Computed values

r2SCAN with HSE06's shift predicts that amorphous Si59Ba28Mg13 oxide (remark: a learned potential made the glass) has a calculated Tauc gap of 6.20 eV and a refractive index at 633 nm of 1.618.
r2SCAN+rVV10 predicts that amorphous (HfO$_2$)$_{0.91}$(TeO$_2$)$_{0.09}$ (remark: a learned potential made the glass) has a density of 8.950 g/cm³, a Young's modulus of 129 GPa, a mean coordination of the cations of 6.20, a mean bond length of 2.103 Å and a formation energy of -3.48 eV/atom.
r2SCAN meta-GGA gives amorphous 69.3ZrO$_2$·20.9Ta$_2$O$_5$·9.8Nb$_2$O$_5$ (remark: a learned potential made the glass) a static dielectric constant of 22.6.
r2SCAN+rVV10 predicts that amorphous Ti71Al29 oxide (remark: a learned potential made the glass) has a density of 3.713 g/cm³, a Young's modulus of 125 GPa, a mean coordination of the cations of 5.34, a mean bond length of 1.908 Å and a formation energy of -3.26 eV/atom.
r2SCAN meta-GGA predicts that amorphous Al$_{0.55}$Si$_{0.36}$La$_{0.09}$O$_{1.243}$N$_{0.292}$ (remark: a learned potential made the glass) has a formation energy of -2.707 eV/atom.
r2SCAN meta-GGA predicts that amorphous Ge24Sb15Se40Te21 (remark: a learned potential made the glass) has a static dielectric constant of 18.6.
a learned potential predicts that amorphous Si$_{0.39}$Y$_{0.3}$Mg$_{0.19}$Ta$_{0.12}$O$_{1.251}$N$_{0.313}$ has a density of 4.423 g/cm³, a number density of 77.27 atoms/nm³ and a mean coordination of the cations of 5.162.
r2SCAN+rVV10 gives amorphous (In$_2$O$_3$)$_{0.695}$(HfO$_2$)$_{0.305}$ (remark: a learned potential made the glass) a density of 7.243 g/cm³, a Young's modulus of 110 GPa, a mean coordination of the cations of 5.67, a mean bond length of 2.143 Å and a formation energy of -2.16 eV/atom.
a learned potential predicts that amorphous (Al$_2$O$_3$)$_{0.66}$(Y$_2$O$_3$)$_{0.34}$ has a density of 3.828 g/cm³, a number density of 80.01 atoms/nm³ and a mean coordination of the cations of 5.107.
r2SCAN+rVV10 gives amorphous Ge$_{13}$Te$_{55}$Se$_{32}$ (remark: a learned potential made the glass) a density of 5.103 g/cm³, a Young's modulus of 16.6 GPa, a mean coordination of 2.36, a mean bond length of 2.601 Å and a formation energy of 0.00380 eV/atom.
a learned potential gives amorphous 37Al$_2$O$_3$·51.9SiO$_2$·11.1La$_2$O$_3$ a density of 3.246 g/cm³, a number density of 73.68 atoms/nm³ and a mean coordination of the cations of 4.604.
r2SCAN meta-GGA predicts that amorphous 63.9HfO$_2$·19.6SiO$_2$·13.4MgO·3.1Al$_2$O$_3$ (remark: a learned potential made the glass) has a static dielectric constant of 14.2.
r2SCAN meta-GGA gives amorphous 72.7SnO$_2$·20.3GeO$_2$·7In$_2$O$_3$ (remark: a learned potential made the glass) a static dielectric constant of 13.4.
r2SCAN with HSE06's shift gives amorphous Zr$_{0.51}$Hf$_{0.49}$O$_{1.286}$N$_{0.476}$ (remark: a learned potential made the glass) a calculated Tauc gap of 3.60 eV and a refractive index at 633 nm of 2.383.
r2SCAN meta-GGA gives amorphous 56.4ZnO·12.3In$_2$O$_3$·10.4Ga$_2$O$_3$·20.9SiO$_2$ (remark: a learned potential made the glass) a static dielectric constant of 11.1.
r2SCAN meta-GGA gives amorphous Ge$_{32}$Sb$_{12}$Se$_{56}$ (remark: a learned potential made the glass) a static dielectric constant of 17.6.
r2SCAN+rVV10 predicts that amorphous 37.9Ta$_2$O$_5$·62.1MgO (remark: a learned potential made the glass) has a density of 6.554 g/cm³, a Young's modulus of 113 GPa, a mean coordination of the cations of 5.42, a mean bond length of 1.998 Å and a formation energy of -3.04 eV/atom.
HSE06 hybrid DFT gives amorphous Si53Al28Y14Ti5 oxynitride with 36% N (remark: a learned potential made the glass) a calculated gap with tail states of 3.81 eV.
r2SCAN+rVV10 gives amorphous 79.5SiO$_2$·13.6B$_2$O$_3$·6.8SrO (remark: a learned potential made the glass) a density of 2.220 g/cm³, a Young's modulus of 48.8 GPa, a mean coordination of the cations of 3.91, a mean bond length of 1.679 Å and a formation energy of -2.88 eV/atom.
r2SCAN with HSE06's shift gives amorphous Si$_{0.81}$Ba$_{0.19}$O$_{0.301}$N$_{1.006}$ (remark: a learned potential made the glass) a calculated Tauc gap of 4.31 eV and a refractive index at 633 nm of 1.944.
r2SCAN with HSE06's shift predicts that amorphous Ag$_5$Ge$_{36}$Te$_{59}$ (remark: a learned potential made the glass) has a refractive index at 1550 nm of 4.653.
r2SCAN with HSE06's shift predicts that amorphous Ge$_{32}$As$_{17}$Se$_{51}$ (remark: a learned potential made the glass; this method failed a lab check: Tauc gap, between like materials) has a calculated Tauc gap of 1.18 eV.
r2SCAN meta-GGA gives amorphous Si$_{0.77}$Y$_{0.18}$Al$_{0.05}$O$_{1.002}$N$_{0.589}$ (remark: a learned potential made the glass) a formation energy of -2.313 eV/atom.
r2SCAN with HSE06's shift predicts that amorphous Ge$_{12}$Sb$_{19}$Te$_{69}$ (remark: a learned potential made the glass) has a refractive index at 1550 nm of 4.834.
r2SCAN+rVV10 predicts that amorphous HfO$_{1.106}$N$_{0.596}$ (remark: a learned potential made the glass) has a density of 10.01 g/cm³, a Young's modulus of 165 GPa, a mean coordination of the cations of 6.03, a mean bond length of 2.129 Å and a formation energy of -2.99 eV/atom.
a learned potential gives amorphous Si$_{11}$As$_{18}$Te$_{58.2}$Se$_{12.8}$ a density of 4.891 g/cm³, a number density of 29.17 atoms/nm³ and a mean coordination of 2.51.
r2SCAN+D3 predicts that amorphous Ge$_{25}$Si$_8$Se$_{67}$ (remark: a learned potential made the glass) has a calculated gap without tail states of 1.83 eV.
r2SCAN with HSE06's shift gives amorphous Ge$_{40}$As$_{22}$Se$_{38}$ (remark: a learned potential made the glass; this method failed a lab check: Tauc gap, between like materials) a calculated Tauc gap of 0.796 eV.
r2SCAN meta-GGA predicts that amorphous 42.7Ta$_2$O$_5$·28.2Lu$_2$O$_3$·29.1HfO$_2$ (remark: a learned potential made the glass) has a static dielectric constant of 18.1.
r2SCAN with HSE06's shift gives amorphous Hf64Y36 oxide (remark: a learned potential made the glass) a calculated Tauc gap of 5.58 eV and a refractive index at 633 nm of 2.057.
r2SCAN+rVV10 gives amorphous 75SiO$_2$·25Y$_2$O$_3$ (remark: a learned potential made the glass) a density of 3.589 g/cm³, a Young's modulus of 80.9 GPa, a mean coordination of the cations of 4.97, a mean bond length of 1.985 Å and a formation energy of -3.33 eV/atom.
r2SCAN with HSE06's shift gives amorphous Hf85Y15 oxide (remark: a learned potential made the glass) a calculated Tauc gap of 5.43 eV and a refractive index at 633 nm of 2.080.